crystal; space group; functional; calculated direct band gap [eV]
rhombohedral Li₅Zn₂N₃; R3̄m; HSE06; 1.89